PBEsol run on La₂Pd₄InGe₃ in P4̄m2, neutral Pd vacancy (V_{Pd}) (site 2 of 3), 30 atoms per supercell, pure elements as reference finished: defect formation energy = 1.81 eV
SCAN+rVV10 run on Pb₃SnTe₄ in Cmmm, neutral Pb vacancy (V_{Pb}) (site 2 of 2), 32 atoms per supercell, pure elements as reference (remark: doubtful: it includes the strain energy of another functional's geometry) finished: defect formation energy = 1.67 eV
MACE-MPA-0 (machine-learned potential) run on Zr₃GeO₈ in I4̄2m, neutral O interstitial (Oᵢ), 24 atoms per supercell, pure elements as reference finished: defect formation energy = 2.07 eV
PET-OMat-S (machine-learned potential) run on TiTa₃V₈ in P3m1, neutral Ta vacancy (Vac_{Ta}) (next to 1 Ta, 3 Ti and 12 V), 36 atoms per supercell, pure elements as reference finished: defect formation energy = 4.92 eV
PET-OMat-S (machine-learned potential) run on tetragonal NaAlH₄, neutral H vacancy (V_{H}), 60 atoms per supercell, pure elements as reference finished: defect formation energy = 1.41 eV
PBEsol run on Hf3GeO8 in P2/m, neutral O interstitial, 24-atom cell, from the pure elements finished: defect formation energy = 1.12 eV
PBEsol run on Sb₆S₄Se₂Te₃, neutral S-on-Se antisite (S_{Se}) (3-fold site) in a sheet, 30 atoms per supercell, pure elements as reference finished: defect formation energy = 0.01 eV
HSE06 run on La₂Pd₆Zn in P3̄m1, neutral B in an interstitial position (Bᵢ), 27 atoms per supercell, pure elements as reference (remark: doubtful: it includes the strain energy of another functional's geometry) finished: defect formation energy = 1.35 eV
PET-OMat-S+D3(BJ) (machine-learned potential) run on WMoSSe₃ in P2₁/m, neutral W-on-Mo antisite (W_{Mo}), 24 atoms per supercell, pure elements as reference finished: defect formation energy = 0.32 eV
PBEsol run on ZrGa2Al in I-4m2, neutral Zr vacancy, 36-atom cell, from the pure elements finished: defect formation energy = 3.10 eV
PBEsol run on Ag₃VSe₄ in P4̄3m, neutral vanadium vacancy (Vac_{V}), 32 atoms per supercell, pure elements as reference finished: defect formation energy = 5.41 eV
SevenNet-l3i5+D3(BJ) (machine-learned potential) run on In4Al4PAs7 in R3m, neutral Al vacancy (site 3 of 4), 48-atom cell, from the pure elements finished: defect formation energy = 2.05 eV
HSE06 run on Mg3RhAl3Si2 in P31m, neutral Si-on-Mg antisite, 54-atom cell, from the pure elements (remark: doubtful: it includes the strain energy of another functional's geometry) finished: defect formation energy = 1.06 eV
r2SCAN run on NiAg5Cu6Sn4 in Pm, neutral Sn vacancy (next to 8 Ag and 4 Cu), 32-atom cell, from the pure elements (remark: doubtful: it includes the strain energy of another functional's geometry) finished: defect formation energy = 0.50 eV
WC run on Ba₃Sc₂TaO₉ in P3̄m1, neutral Ta interstitial (Taᵢ), 30 atoms per supercell, pure elements as reference (remark: doubtful: it includes the strain energy of another functional's geometry) finished: defect formation energy = 1.29 eV
r2SCAN run on Ti₃PtSe₆ in R3̄, neutral Pt-on-Se antisite (Pt_{Se}), 30 atoms per supercell, pure elements as reference finished: defect formation energy = 1.53 eV